Computed values

formula & space group & functional & result \\
\hline
IrSF & P3m1 & PET-MAD-S 1.6+D3(BJ) (machine-learned potential) & elastic stiffness constant C$_{44}$ 16.98 GPa; Poisson's ratio from the Hill-averaged bulk and shear moduli 0.268 \\
Ba$_{4}$SnF$_{10}$ & I4/m & PET-MAD-S 1.6 (machine-learned potential) & elastic stiffness constant C$_{44}$ 26.26 GPa; Poisson's ratio from the Hill-averaged bulk and shear moduli 0.323; longitudinal acoustic velocity (polycrystalline average) 4.454 km s⁻¹; polycrystalline transverse sound velocity 2.276 km s⁻¹; Debye temperature from elastic wave velocities 284.4 K \\
ScSbTe & P4/nmm & PET-OMAD-S (machine-learned potential) & elastic stiffness constant C$_{44}$ 26.46 GPa; Poisson's ratio from the Hill-averaged bulk and shear moduli 0.293; longitudinal acoustic velocity (polycrystalline average) 4.026 km s⁻¹; polycrystalline transverse sound velocity 2.180 km s⁻¹; Debye temperature from elastic wave velocities 249.2 K \\
Be$_{4}$CdTe$_{5}$ & I-4m2 & GFN1-xTB (tight binding) & elastic stiffness constant C$_{44}$ 45.09 GPa; Poisson's ratio from the Hill-averaged bulk and shear moduli 0.272; longitudinal acoustic velocity (polycrystalline average) 4.849 km s⁻¹; polycrystalline transverse sound velocity 2.716 km s⁻¹; Debye temperature from elastic wave velocities 313.5 K \\